DFT results

crystal  space group  case  functional  remark  result  experiment
Ca₆SnGeO₂  P4/mmm, #123  -  PBEsol  -  atomic volume 21.1 A^3/atom  -
CsCl-type CsBr  Pm-3m  -  PBE  -  lattice parameter a 4.392 Å; ρ_calc 4.171 g/cm^3; average nearest-neighbour interatomic distance 3.804 Å; mean bond length at the Br site for 8-fold coordination 3.804 Å  a = 4.29 Å (CsCl type), density 4.44 g/cm³ (CsCl type, 293 K)
InAlO₃  R32, #155  -  HSE06@PBE  -  theoretical E_gap 4.17 eV  -
CdHgSe2  P3m1  (11-20) surface, 6.6 Å film  LDA  -  theoretical smallest direct gap 1.245 eV  -
BaSrF₂I₂  P2₁/m, #11  (010) surface plane, thickness t = 9.1 Å  PBEsol  -  surface energy σ 0.30 J/m²  -
ordered AlAs₀.₅Sb₀.₅  P3m1, #156  Asᵢ×, 48-atom host supercell  PBEsol  doubtful  M_tot per cell 0.090 μ_B; largest on-site spin moment 0.012 μ_B  -
PtZnSn2  P-3m1  Pd substituting for Pt, 1 in 9  MACE-MPA-0 (machine-learned potential)  -  substitutional energy 0.26 eV  -
Li₂PdPt₂SN₈  C2/m, #12  -  PBE  -  mean bond length at the Pd site for 6-fold coordination 2.081 Å; mean bond length at the Pt site for 6-fold coordination 2.053 Å  -
thallium indium sulfide-II  -  v_Tl×, relative to the pure elements, supercell of 28 atoms  PBE  doubtful: it includes the strain energy of another functional's geometry  formation energy E_f 0.85 eV  -
copper monoxide (CuO)  P4₂/mmc, #131  (101) surface plane, thickness t = 7.5 Å  LDA  -  average nearest-neighbour interatomic distance 1.836 Å; vertical distance between the film's topmost and bottommost nuclei 5.944 Å; shortest interatomic contact 1.799 Å  -
tetragonal silicon(IV) sulfide  -  v_Si×, 30-atom host supercell  PBE  -  mean radial displacement of the defect's first coordination shell (positive outward) -0.491 Å; maximum host-atom displacement 0.889 Å  -
KO₃Br  R3m, #160  -  PBE+D3(BJ)  -  theoretical smallest direct gap 3.839 eV  -